Calculated properties

At the r²SCAN+rVV10 level, the reaction Si2H6(g) → Si2H5* + H* (dissociative adsorption) at the two atoms of one dimer (bare Ge and bare Ge) on 2×1-reconstructed clean Ge(001) (2.56 nm² surface cell) shows a R(Si-Ge) in the transition-state geometry, new bond of 2.76 angstrom, a R(H-Ge) in the transition-state geometry, new bond of 1.68 angstrom, a R(Si-H) in the transition-state geometry, bond broken of 1.76 angstrom and a lower bound on ν‡ (imaginary mode, absolute value) of 213 1/cm.
According to r²SCAN+rVV10, the reaction SiHCl3(g) → SiHCl2* + Cl* (dissociative adsorption) at two neighbouring rebonded atoms at a step's foot (bare Ge and bare Ge) on otherwise hydrogen-covered silicon (001)-(2×1) surface with SB steps in the rebonded configuration (4.73 nm² surface cell) has a R(Si-Ge) in the transition-state geometry, new bond of 2.86 angstrom, a R(Cl-Ge) in the transition-state geometry, new bond of 2.78 angstrom, a R(Si-Cl) in the transition-state geometry, bond broken of 2.13 angstrom and a lower bound on ν‡ (imaginary mode, absolute value) of 77 1/cm.